Calculated properties

PtS6F2 in C2/m, on the lattice of NiS6F2; r2SCAN+rVV10; mean NN distance: 2.021 Å; average distance from the Pt site to its 2 nearest neighbors: 1.966 Å
VRh in P2/m, -1% biaxial strain in the (001) plane; HSE; theoretical energy gap: 0.0 eV